Calculated properties

| Formula | System | Theory | Mean length of its Si-Si bonds to the surface (before the kick) [Å] | Si-Cl bond length within the group (before the kick) [Å] | Total Bader charge of the group (before the kick) [e] |
|---|---|---|---|---|---|
| H-terminated Si(100)-(2×1) (initially one H per dimer atom) with 5.1 H atoms per nm² replaced by Cl | recoil ejection of SiCl from the surface, whole SiCl group kicked along the outward surface normal, 3 Si–Si bonds to the surface, group's Si atom 1.93 Å below the topmost atom, 1.18 nm² cell, 0 K | DFT (r2SCAN) | 2.38 | 2.06 | -0.08 |